First-principles data

[Ti(C₆H₅O)(OH)(H₂O)₄]²⁺ in aqueous solution, octahedral, singlet, ligand bound by 1 phenolic O; ligand, in any protonation state: phenolate / ωB97M-V/SMD//B3LYP-D4 with no outer waters / WBO for the Ti–phenolic O bond of the ligand: 1.17 / Ti–OH Wiberg bond index: 1.18 / smallest Wiberg bond order among the Ti–OH2 bonds: 0.31 / greatest Ti–Ow Wiberg index among the water ligands: 0.41